First-principles data

r²SCAN+rVV10 run on PbInSnBr5 (#15) finished: Sn 5s orbital occupancy per atom = 1.9, VBM-referenced center of mass of the occupied Sn 5s partial DOS = -5.07 eV, Sn 5p orbital occupancy per atom = 1.5, Br 4p orbital occupancy per atom = 5.4, VBM-referenced center of mass of the occupied Br 4p partial DOS = -2.30 eV
r2SCAN run on Rh6ZnP4 (#187) finished: Rh 4d orbital occupancy per atom = 8.2, centroid of the occupied Rh 4d PDOS (EF = 0) = -3.25 eV, Zn 3d orbital occupancy per atom = 10, centroid of the occupied Zn 3d PDOS (EF = 0) = -7.62 eV, P 3p orbital occupancy per atom = 3.4, centroid of the occupied P 3p PDOS (EF = 0) = -5.51 eV
r²SCAN+rVV10 run on C12H10CuN6S2 (#15) finished: Cu 3d orbital occupancy per atom = 9.2, VBM-referenced center of mass of the occupied Cu 3d partial DOS = -3.03 eV, C 2p orbital occupancy per atom = 2.5, VBM-referenced center of mass of the occupied C 2p partial DOS = -5.44 eV, N 2p orbital occupancy per atom = 3.7, VBM-referenced center of mass of the occupied N 2p partial DOS = -5.23 eV
r2SCAN run on AlRhO3 (#194) finished: Al 3p orbital occupancy per atom = 0.6, VBM-referenced center of mass of the occupied Al 3p partial DOS = -6.11 eV, Rh 4d orbital occupancy per atom = 7.3, VBM-referenced center of mass of the occupied Rh 4d partial DOS = -1.89 eV, O 2p orbital occupancy per atom = 5.0, VBM-referenced center of mass of the occupied O 2p partial DOS = -4.73 eV
r²SCAN+rVV10 run on Sc2CBr2 (#164) finished: Sc 3d orbital occupancy per atom = 1.7, C 2p orbital occupancy per atom = 3.6, VBM-referenced center of mass of the occupied C 2p partial DOS = -1.02 eV, Br 4p orbital occupancy per atom = 5.4, VBM-referenced center of mass of the occupied Br 4p partial DOS = -3.23 eV
r²SCAN+rVV10 run on Cs3La3PuTe8 (#166) finished: Pu 5f orbital occupancy per atom = 5.1, VBM-referenced center of mass of the occupied Pu 5f partial DOS = -1.23 eV, Te 5s orbital occupancy per atom = 1.7, VBM-referenced center of mass of the occupied Te 5s partial DOS = -9.71 eV, Te 5p orbital occupancy per atom = 4.7, VBM-referenced center of mass of the occupied Te 5p partial DOS = -1.19 eV
r²SCAN+U run on NiPO4 (Pnma) finished: Ni 3d orbital occupancy per atom = 8.0, centroid of the occupied Ni 3d PDOS (EF = 0) = -3.26 eV, P 3p orbital occupancy per atom = 1.0, centroid of the occupied P 3p PDOS (EF = 0) = -5.34 eV, O 2p orbital occupancy per atom = 5.0, centroid of the occupied O 2p PDOS (EF = 0) = -3.28 eV
r²SCAN+rVV10 run on FrZnCmSe3 (#63) finished: Zn 3d orbital occupancy per atom = 10, VBM-referenced center of mass of the occupied Zn 3d partial DOS = -6.39 eV, Cm 6d electron count per atom (filled states) = 2.0, Cm 5f electron count per atom (filled states) = 7.2, occupied Cm 5f band center relative to the VBM = -2.40 eV, Se 4p orbital occupancy per atom = 4.9